First-principles data

Within HSE06 ΔSCF on r2SCAN+rVV10 geometries, a surface Zn atom (bonded to 4 O; 1.3 Å below the adsorbate-free surface's top heavy atom) beside the adsorbed product of the step OH* + N2H4 → NHNH2* + H2O on hydroxylated wurtzite ZnO(0001) surface with 5.6 OH per nm² in bridge sites (areal coverage of 0.92 per square nanometer) (remark: the slab has an unscreened polarization field; the slab's own field lowers the top's lines by roughly 0.2 eV against the substrate's; the product may have lower forms) is found to have a core-level Zn 2p3/2 binding-energy shift (relative to the substrate's own line) of 0.80 eV.